Simulation summary

Ga1 La1 Zr1 (P4/nmm, tetragonal) | r²SCAN | magnetic moment 0.00 μB per atom
C17H14CoN2O4 (P-1, triclinic) | r²SCAN+rVV10 shifted to the HSE06 gap | long-wavelength limit of the optical refractive index n_∞ 1.83 | high-frequency dielectric constant 3.36 | index of refraction n for 589 nm light 1.89 | optical anisotropy Δn in the long-wavelength limit 0.400 | optical anisotropy Δn (589 nm) 0.470 | Abbe value 17
As1 Hf1 Ni5 (P4/mmm, tetragonal) | r²SCAN | plasma energy ħω_p 2.56 eV | root mean square (RMS) electron velocity on the Fermi surface 2.41 ×10⁵ m/s | λ × ρ_0 21.1 ×10⁻¹⁶ Ω m² | ħω_p,min 2.50 eV | highest plasma frequency ω_p in any direction 2.59 eV | resistivity scaling figure of merit ρλ for the best axis 18.9 ×10⁻¹⁶ Ω m²
Pt1 Te5 Y6 (C2/m, monoclinic) | r²SCAN+rVV10 | bulk modulus B 53 GPa
Ag2 F3 (C2/c, monoclinic) | r²SCAN shifted to the HSE06 gap | long-wavelength limit of the optical refractive index n_∞ 2.17 | high-frequency dielectric constant 4.73 | index of refraction n for 589 nm light 2.75 | optical anisotropy Δn in the long-wavelength limit 0.439 | optical anisotropy Δn (589 nm) 0.928 | direct absorption onset at α = 1 μm⁻¹ 2.35 eV
KSbO3-type Bi3Ru3O11 | r²SCAN | paramagnetic Curie–Weiss temperature -303 K
Li3 Pu1 Rh2 S6 (C2/m, monoclinic) | r²SCAN | principal component of the electric field gradient at the rhodium site 0.37 ×10²¹ V/m² | quadrupole asymmetry parameter for rhodium 0.18
C9H13CuN4S4 (P-1, triclinic) | r²SCAN with spin–orbit coupling | valence-band spin splitting 0.00 meV | valence-band spin-splitting coefficient α 0.00 eV Å | conduction-band spin splitting Δ_c 0.00 meV | coefficient α of the linear-in-k spin splitting in the conduction band 0.00 eV Å
C1 F1 La2 (R3m, rhombohedral) | r²SCAN | heat of formation -1.61 eV atom⁻¹
Pd2 Sc1 Si2 (P4/nmm, tetragonal) | r²SCAN | principal component of the electric field gradient at the scandium site 1.85 ×10²¹ V/m² | quadrupole asymmetry parameter for scandium 0.00 | Sc quadrupolar coupling constant C_Q (absolute value) 9.87 MHz | highest Sc NQR frequency 2.11 MHz
Y2IrSb (Amm2) | r²SCAN | number of electrons in occupied 4d states per Y atom 2.0 | occupied Y 4d band centre relative to E_F -2.12 eV | number of electrons in occupied 5d states per Ir atom 8.2 | occupied Ir 5d band centre relative to E_F -1.94 eV | number of electrons in occupied 5s states per Sb atom 1.5 | occupied Sb 5s band centre relative to E_F -9.84 eV
Ti2MnIr2AgAl2 (P-4m2) | r²SCAN | average Bader charge of Ti 1.47 e | average Bader charge of Mn -0.47 e | average Bader charge of Ir -2.74 e | average Bader charge of Ag -0.75 e | average Bader charge of Al 1.87 e
Fe1 Mg2 Mo1 O6 (P1, triclinic) | r²SCAN+U | elastic stiffness constant C44 39.2 GPa | elastic stiffness constant C55 57.7 GPa | elastic stiffness constant C66 75.5 GPa | elastic stiffness constant C14 1.6 GPa | elastic stiffness constant C15 4.1 GPa | elastic stiffness constant C16 2.3 GPa
Ag1 Au2 Ba8 Ni1 (P2/m, monoclinic) | r²SCAN | Ba–Ni nearest-neighbor distance 3.11 angstrom | Ba–Au nearest-neighbor distance 3.27 angstrom | Ba–Ag nearest-neighbor distance 3.35 angstrom
Ca2 Ga4 Sn1 Zn3 (P-4m2, tetragonal) | r²SCAN | ⟨ε_2^inter⟩ (800–2500 nm) 23
Pd3 Sb4 Sc1 Sr2 (P-4m2, tetragonal) | r²SCAN | interband ε_2 at 0.5 eV 22 | interband ε_2 at 0.75 eV 12 | interband ε_2 at 1 eV 12 | interband ε_2 at 1.25 eV 11 | interband ε_2 at 1.5 eV 8.8 | interband ε_2 at 2 eV 8.9
As2 La6 Se1 Te3 (C2/m, monoclinic) | r²SCAN+rVV10 | plasma energy ħω_p 3.06 eV | root mean square (RMS) electron velocity on the Fermi surface 5.10 ×10⁵ m/s | λ × ρ_0 28.1 ×10⁻¹⁶ Ω m² | ħω_p,min 2.68 eV | highest plasma frequency ω_p in any direction 3.23 eV | resistivity scaling figure of merit ρλ for the best axis 25.3 ×10⁻¹⁶ Ω m²
Ca1 Ir1 Sn1 Zn1 (C2/m, monoclinic) | r²SCAN | energy width ΔE of the hyperbolic window 0.00 eV | ⟨ε_2^inter⟩ (800–2500 nm) 28
In2 Pd3 Pt4 (C2/m, monoclinic) | r²SCAN | ⟨ε_2^inter⟩ (800–2500 nm) 46
Zr5Co (Cm) | r²SCAN | Zr–Co nearest-neighbor distance 2.61 angstrom | shortest Zr–Zr bond length 3.05 angstrom
elpasolite Rb2KGaF6 | r²SCAN | average Bader volume of Rb 26.3 Å3 | average Bader volume of K 17.2 Å3 | average Bader volume of Ga 6.4 Å3 | average Bader volume of F 15.6 Å3
Au3 Cu2 Pt2 (P-1, triclinic) | r²SCAN | reflectance (λ = 450 nm) 56 % | reflectance (λ = 550 nm) 60 % | reflectance (λ = 633 nm) 63 % | reflectance (λ = 650 nm) 64 %
Ni1 Ru3 Sc2 (R-3m, rhombohedral) | r²SCAN (remark: metallic, and in good metals electrons carry most of the heat) | Wiedemann–Franz estimate of κ_e at T = 300 K 20 W/m-K | bulk/shear modulus ratio 2.92 | longitudinal wave speed c_L 5.89 km s⁻¹ | transverse elastic wave velocity v_t 2.85 km s⁻¹ | Debye-averaged speed of sound 3.21 km s⁻¹ | Debye characteristic temperature 383 K | minimum lattice thermal conductivity 1.0 W/m-K
Ag1 Cl4 Mn1 (C2/c, monoclinic) | r²SCAN+U+rVV10 shifted to the HSE06 gap | 589 nm refractive index for polarization 10° off the c-axis 0.84 | index of refraction at 589 nm along a principal axis tilted 23° from a 1.24 | index of refraction along b at a wavelength of 589 nm 1.47
C1 Co1 La2 (Pmmn, orthorhombic) | r²SCAN | V/N 23.1 A^3/atom
C16H12CoO6 (P2_1/c, monoclinic) | r²SCAN+rVV10 | elastic stiffness constant C11 127 GPa | elastic stiffness constant C12 27.4 GPa | elastic stiffness constant C13 48.1 GPa | elastic stiffness constant C22 24.9 GPa | elastic stiffness constant C23 24.3 GPa | elastic stiffness constant C33 43.0 GPa
Mg7 Zr2 (P-31m, trigonal) | r²SCAN | Zr magnetic moment 0.77 Bohr magnetons
SrZn2AlSn (I4mm) | r²SCAN | 400–700 nm absorption cross section per volume of a sphere in water in the small-particle limit 11 μm²/μm³ | 700–1350 nm absorption cross section per volume of a sphere in water in the small-particle limit 6.4 μm²/μm³
Al3 Lu1 Ni2 (P6/mmm, hexagonal) | r²SCAN | V/N 15.2 A^3/atom
C12H10N4O6 (C2/c) | r²SCAN+rVV10 | E_above_hull 538 meV/atom | cohesive energy (E_coh) 4.82 eV atom⁻¹ | density ρ 1.64 g/cc
Ag1 Au3 Ba2 In4 (P-4m2, tetragonal) | r²SCAN | lightness (L*) 85 | CIE a* 0.00 | CIELAB b* 5 | CIELAB chroma C* 5
Ba1 Mg1 Sn3 (I-4m2, tetragonal) | r²SCAN | bare Drude plasma energy 3.06 eV | lowest plasmon frequency 11.25 eV | Q_LSP (−ε′/ε″) at 633 nm 0.02 | solar absorptance α_s (opaque) 42 % | visible light transmission (VLT) through a 10 nm film 19 % | energy width ΔE of the hyperbolic window 0.00 eV